First-principles data

* barium platinate in No. 194: HSE06 calculated lowest direct bandgap 1.62 eV, calculated band gap with SOC 1.44 eV
* TiPdAg2 in P2/m: r²SCAN calculated electronic band gap 0.0 eV